Calculated properties

MoRh8 (space group I4/mmm); DFT-r2SCAN; lattice constant a: 8.104 Å; lattice constant c: 3.816 Å; density: 12.18 g/cm³; mean distance to the nearest neighbour: 2.664 Å; shortest distance from Mo to its first shell of neighbours: 2.669 Å; longest distance from Mo to its first shell of neighbours: 2.686 Å